First-principles data

[SCAN+rVV10] intermetallic Au₃In₄Sn₂ in I4̄m2, neutral interstitial carbon (Cᵢ), periodic cell with 45 atoms: mean density of states in a window of roughly ±0.4 eV centred on E_F = 0.324 states/eV per atom